Calculated properties

| formula | system | method | remark | isotropic Hf-177 hyperfine coupling constant of the atom with the largest spin density, charge state -2 [MHz] |
|---|---|---|---|---|
| near-interface oxygen vacancy in a-La2O3/a-HfO2 | site in the amorphous HfO2 film, 5.2 Å off interface 2, CN = 3 (Hf) | HSE06 | one site in one model; this method missed its lab check | 55.4 |